We ran r²SCAN on Bi1 Ge2 Pd8 (C2/m) and found that its 400–700 nm absorption cross section per volume of a sphere in water in the small-particle limit is 19 μm²/μm³ and its 700–1350 nm absorption cross section per volume of a sphere in water in the small-particle limit is 5.5 μm²/μm³.

We ran r²SCAN+rVV10 on Br8 Ca1 Rb6 (R-3) and found that its average net Bader charge per Rb atom is 0.84 e, its average net Bader charge per Ca atom is 1.56 e and its average net Bader charge per Br atom is -0.83 e.

When Mn4 N12 P6 S1 (I-43m) is calculated with r²SCAN, the average net Bader charge per Mn atom is 1.39 e, the average net Bader charge per P atom is 3.65 e, the average net Bader charge per N atom is -2.18 e and the average net Bader charge per S atom is -1.27 e.

When Ba2 La1 Mo1 O6 (C2/m) is calculated with r²SCAN+U, the size of the La NMR quadrupolar coupling CQ is 29.0 MHz, the highest La NQR frequency is 6.22 MHz, the electric field gradient Vzz at Mo is 6.43 ×10²¹ V/m², the asymmetry parameter of the electric field gradient at Mo is 0.25, the size of the Mo NMR quadrupolar coupling CQ is 3.42 MHz and the highest Mo NQR frequency is 1.01 MHz.